Compound; System; Method; Remark; Gibbs free energy at 25 °C of the upper point relative to the lower point (points taken from the ωB97M-V barrier) [kJ/mol]
Zr–O bond cleavage in Zr(OH)F₂-OZr(OH)₃ (a cluster model of ZrO₂) by F⁻ in aqueous solution; 3 extra explicit H2O, [etchant] = 1 M, incoming ligand coordinates to the metal first; B3LYP-D4/C-PCM; "this method missed its lab check; the metal has fewer neighbors than in many solids, so may react far more easily than its film; the metal may hold too few waters; ωB97M-V's barriers on metals are below measured ones; forms with a further bridge, which can be much lower, were left out"; 66.3
the aqueous cleavage of the Ge-Si bond of Ge(SiH3)(OH)2-SiH3 (a cluster model of SiGe) by OH⁻; no further explicit waters, etchant at 1 mol/L, associative path; B3LYP-D4/C-PCM; "this method missed its lab check; with so few waters the barrier may be far off; ωB97M-V's barriers for Ge and SiGe are far above those from measured etch rates"; 65.9
HF-induced splitting of In(NH₂)₂(NH₃)-NHIn(NH₂)₂(NH₃) (InN model cluster) at its In–N bond under aqueous conditions; 3 extra explicit H2O, [etchant] = 1 M, incoming ligand coordinates to the metal first; B3LYP-D4/C-PCM; "this method missed its lab check; the metal has fewer neighbors than in many solids, so may react far more easily than its film; the metal may hold too few waters; ωB97M-V's barriers on metals are below measured ones; forms with a further bridge, which can be much lower, were left out"; 52.6
HF-induced splitting of GeH₂F-SiH₃ (SiGe model cluster) at its Ge–Si bond under aqueous conditions; 3 extra explicit H2O, [etchant] = 1 M, direct route, no adduct; B3LYP-D4/C-PCM; "this method missed its lab check; ωB97M-V's barriers for Ge and SiGe are far above those from measured etch rates"; 174.0
aqueous oxidation of the Ge-Si bond of Ge(OH)-Si at a corner of a ten-atom cage cut from silicon and capped with H, as on a (111) face, with Si elsewhere (a cluster model of SiGe) by peracetic acid; microsolvated by 3 additional H2O, c(etchant) = 1 mol/L, oxidation in multiple steps; B3LYP-D4/C-PCM; "this method missed its lab check; ωB97M-V's barriers for Ge and SiGe are far above those from measured etch rates"; 70.1
the aqueous cleavage of the Sn-O bond of Sn(CH3)2(OH)-OSn(OH)2CH3 (a cluster model of a tin-oxo resist) by HF2⁻; 3 further explicit waters, etchant at 1 mol/L, a path on which the metal first binds the new group; B3LYP-D4/C-PCM; "this method missed its lab check; the metal has fewer neighbors than in many solids, so may react far more easily than its film; the metal may hold too few waters; ωB97M-V's barriers on metals are below measured ones; forms with a further bridge, which can be much lower, were left out"; 37.0
aqueous cleavage of the Si-Ge bond of SiH-Ge at a corner of a ten-atom cage cut from silicon and capped with H, as on a (111) face, with Si elsewhere (a cluster model of SiGe) by water; microsolvated by 3 additional waters, in pure water, associative channel; B3LYP-D4/C-PCM; "this method missed its lab check; rough, as its top isn't a saddle; ωB97M-V's barriers for Ge and SiGe are far above those from measured etch rates"; 131.6
Si-H cleavage by OH⁻(aq) in Si(SiH₃)₃-H (cluster model for Si); 6 added explicit waters, c(etchant) = 1 mol/L, along the associative path; B3LYP-D4/C-PCM; this method missed its lab check; 91.4